Crystal	Space group	System	Functional	Remark	Substitution energy [eV]
Sb₂S₂Se	No. 160	Cl_Se defect, on 1 of 7 sublattice sites	HSE06+D3(BJ)	doubtful: it includes the strain energy of another functional's geometry	0.1
Al₆PtLa₂Si₄	No. 166	Ga_Si defect (site 1 of 2), on 1 of 16 sublattice sites	r2SCAN+SOC	doubtful: it includes the strain energy of another functional's geometry	0.0
AlRhHf	No. 62	Zn_Al defect, on 1 of 8 sublattice sites	optPBE-vdW	doubtful: it includes the strain energy of another functional's geometry	0.7
SnAuSbTe₃	No. 11	Br_Te defect (next to 3 Au, 1 Sb and 2 Sn), on 1 of 12 sublattice sites	PBEsol	-	-0.5